crystal  space group  functional  net magnetic moment μ [μB/atom]
Co2Ni  I41/amd  HSE06  1.47